Task: estimate the r2SCAN meta-GGA result for Ir on the Pt site in monoclinic FePtSb6 [C2/m] (sublattice concentration 1/4).
Answer: a 13.06 Å, unit-cell edge length b 9.234 Å, length of lattice vector c 9.237 Å, average distance from the impurity site to the 6 nearest atoms 2.634 Å and ΔV_atom/V_atom -0.065 %

Task: estimate the r2SCAN meta-GGA result for Sr3HfAl2O9 [P-3m1].
Answer: a 5.511 Å and length of lattice vector c 6.784 Å

Task: estimate the r2SCAN meta-GGA result for tetragonal Fe2IrCo5 [I4/mmm].
Answer: a 3.979 Å and length of lattice vector c 11.81 Å

Q: What does r2SCAN meta-GGA give for Bi on the vanadium site in 211 MAX phase V2AlC (sublattice concentration 1/16)?
A: The a is 2.910 Å, the length of lattice vector c is 13.54 Å, the average distance from the impurity site to the 3 nearest atoms is 2.552 Å and the ΔV_atom/V_atom is 5.123 %.

Task: estimate the GGA-PBEsol result for Ir on the Co site (site 3 of 4) in trigonal ordered Ta0.75Nb0.25Co2 [P3m1] (sublattice concentration 1/24).
Answer: a 4.709 Å, length of lattice vector c 7.722 Å, average distance from the impurity site to the 6 nearest atoms 2.435 Å and ΔV_atom/V_atom 1.171 %

Q: What does r2SCAN meta-GGA give for monoclinic Sn2Si6C5Ge3 [Pm]?
A: The a is 6.181 Å, the unit-cell edge length b is 3.405 Å and the length of lattice vector c is 11.79 Å.

Q: What does r2SCAN meta-GGA give for Nb on the Ti site (3-fold site) in Ti4GaC3 MAX phase (12.5% Nb-doped)?
A: The a is 3.090 Å, the length of lattice vector c is 23.23 Å, the average distance from the impurity site to the 3 nearest atoms is 2.140 Å and the ΔV_atom/V_atom is 0.850 %.

Task: estimate the GGA-PBEsol result for Zn on the Al site (site 2 of 4) in monoclinic Al2PN [Cm] (16.7% Zn-doped).
Answer: a 6.096 Å, unit-cell edge length b 10.53 Å, length of lattice vector c 5.449 Å, average nearest-neighbor distance at the doped site 1.989 Å and ΔV_atom/V_atom -0.256 %

Task: estimate the r2SCAN meta-GGA result for Pb on the In site (next to 1 As and 3 Sb) in triclinic In3Ga2AsSb4 [P1] (sublattice concentration 1/9).
Answer: a 4.446 Å, unit-cell edge length b 6.345 Å, length of lattice vector c 11.85 Å, average distance from the impurity site to the 4 nearest atoms 2.912 Å and ΔV_atom/V_atom 1.593 %

Q: What does r2SCAN meta-GGA give for Fe on the Pt site in tetragonal BaPtGe3 [I4mm] (sublattice concentration 1/5)?
A: The a is 4.562 Å, the length of lattice vector c is 10.26 Å, the average distance from the impurity site to the 5 nearest atoms is 2.374 Å and the ΔV_atom/V_atom is -1.444 %.

Q: What does r2SCAN meta-GGA give for Pb on the Bi site (8-fold site) in tetragonal Bi3O4Br [P4/mmm] (sublattice concentration 1/12)?
A: The a is 3.946 Å, the length of lattice vector c is 9.356 Å, the average distance from the impurity site to the 8 nearest atoms is 2.469 Å and the ΔV_atom/V_atom is -0.060 %.

Task: estimate the r2SCAN meta-GGA result for Mg on the In site (site 4 of 4) in monoclinic In4Ga4As7Sb [Pm] (sublattice concentration 1/8).
Answer: a 7.280 Å, unit-cell edge length b 4.142 Å, length of lattice vector c 13.88 Å, average distance from the impurity site to the 4 nearest atoms 2.573 Å and ΔV_atom/V_atom -0.814 %

Task: estimate the r2SCAN meta-GGA result for SrSbO2Cl [Cmcm].
Answer: a 5.677 Å, unit-cell edge length b 12.15 Å and length of lattice vector c 5.455 Å

Task: estimate the r2SCAN meta-GGA result for monoclinic TiNb2C2 [C2/c].
Answer: a 5.372 Å, unit-cell edge length b 9.430 Å and length of lattice vector c 5.378 Å

When TaS2 (R3m) is measured, a = 3.335, c = 35.85 Å (hR6, hexagonal cell).
Q: What does r²SCAN+rVV10 give for 6R-TaS2?
A: The a is 3.343 Å and the length of lattice vector c is 35.99 Å.

Q: What does r2SCAN meta-GGA give for O on the N site (site 4 of 4) in monoclinic ordered Ga0.25Al0.75N [Cc] (sublattice concentration 1/16)?
A: The a is 10.82 Å, the unit-cell edge length b is 6.226 Å, the length of lattice vector c is 5.390 Å, the average distance from the impurity site to the 4 nearest atoms is 1.975 Å and the ΔV_atom/V_atom is 0.498 %.

Q: What does r2SCAN meta-GGA give for Mn substituting for Rh in V3RhAu [I4mm] (1 in 5) (remark: doubtful)?
A: The a is 3.034 Å, the length of lattice vector c is 15.45 Å, the average distance from the impurity site to the 13 nearest atoms is 2.816 Å and the ΔV_atom/V_atom is 0.156 %.

Q: What does r2SCAN meta-GGA give for S on the N site in hexagonal CrMo2CN2 [P-6m2] (sublattice concentration 1/8) (remark: doubtful: the cells may be in different spin or electronic states, so their differences needn't come from the stated change)?
A: The a is 2.896 Å, the length of lattice vector c is 8.350 Å and the ΔV_atom/V_atom is 6.330 %.

Task: estimate the HSE06 hybrid DFT result for Ir substituting for Si (4-fold site) in BaSi4O9 [P-6c2] (1 in 8).
Answer: a 6.467 Å, length of lattice vector c 9.541 Å, average distance from the impurity site to the 4 nearest atoms 1.928 Å and ΔV_atom/V_atom 2.391 %

Task: estimate the r2SCAN meta-GGA result for Ti on the Nb site (next to 4 Nb and 8 Pt) in tetragonal Nb4RhPt3 [P4/mmm] (sublattice concentration 1/16).
Answer: a 2.807 Å, length of lattice vector c 16.22 Å, average distance from the impurity site to the 12 nearest atoms 2.826 Å and ΔV_atom/V_atom -0.374 %

Task: estimate the r2SCAN meta-GGA result for trigonal In2NP [P3m1].
Answer: a 3.846 Å and length of lattice vector c 19.05 Å

Q: What does HSE06 hybrid DFT give for I on the As site (6-fold site) in monoclinic BaAs2O6 [C2/c] (sublattice concentration 1/8)?
A: The a is 7.416 Å, the unit-cell edge length b is 18.50 Å, the length of lattice vector c is 5.099 Å, the average distance from the impurity site to the 6 nearest atoms is 2.104 Å and the ΔV_atom/V_atom is 5.103 %.

Task: estimate the r2SCAN meta-GGA result for Al on the Hg site (site 1 of 6) in orthorhombic ordered HgSe0.125Te0.875 [Pmm2] (12.5% Al-doped).
Answer: a 4.616 Å, unit-cell edge length b 9.191 Å, length of lattice vector c 13.08 Å, average distance from the impurity site to the 4 nearest atoms 2.701 Å and ΔV_atom/V_atom -0.404 %

Q: What does r2SCAN meta-GGA give for tetragonal LaV2Si2C [P4/mmm]?
A: The a is 4.073 Å and the length of lattice vector c is 5.587 Å.

Task: estimate the r2SCAN meta-GGA result for Sb on the Te site (next to 2 Nb and 1 V) in a sheet of Nb3VTe8 (12.5% Sb-doped) (remark: not the ground state).
Answer: a 7.368 Å, z_max − z_min of the atomic positions 3.691 Å, average distance from the impurity site to the 3 nearest atoms 2.810 Å and per-atom area change ΔA/A_0 -1.552 %

Task: estimate the HSE06 hybrid DFT result for KTaO3 [C2/m].
Answer: a 10.61 Å, unit-cell edge length b 3.822 Å and length of lattice vector c 7.609 Å

Task: estimate the r2SCAN meta-GGA result for Sn on the In site in cubic La6In2NO [Fm-3m] (sublattice concentration 1/8).
Answer: a 10.21 Å, average distance from the impurity site to the 12 nearest atoms 3.602 Å and ΔV_atom/V_atom -0.208 %

Q: What does r2SCAN meta-GGA give for K substituting for La in LaNi2O4 [C2/c] (1 in 4)?
A: The a is 8.328 Å, the unit-cell edge length b is 9.586 Å, the length of lattice vector c is 5.915 Å, the average distance from the impurity site to the 8 nearest atoms is 2.727 Å and the ΔV_atom/V_atom is 2.251 %.

Task: estimate the r2SCAN meta-GGA result for Ni on the Pt site (site 4 of 7) in tetragonal Pt7Cu5 [P4mm] (7.14% Ni-doped).
Answer: a 2.748 Å, length of lattice vector c 21.60 Å, average distance from the impurity site to the 12 nearest atoms 2.679 Å and ΔV_atom/V_atom -1.118 %

Task: estimate the GGA-PBEsol result for Lu on the Rh site in A15 Cr3Rh [Pm-3n] (12.5% Lu-doped).
Answer: a 4.608 Å, average distance from the impurity site to the 12 nearest atoms 2.685 Å and ΔV_atom/V_atom 2.343 %

Task: estimate the r2SCAN meta-GGA result for Cs substituting for Rb in Rb2SeF4Br2 [I4/mmm] (1 in 8).
Answer: a 7.243 Å, length of lattice vector c 9.082 Å, average distance from the impurity site to the 4 nearest atoms 2.930 Å and ΔV_atom/V_atom 1.929 %

Q: What does r2SCAN meta-GGA give for Ba4GaO [Pmn21]?
A: The a is 10.96 Å, the unit-cell edge length b is 7.741 Å and the length of lattice vector c is 5.748 Å.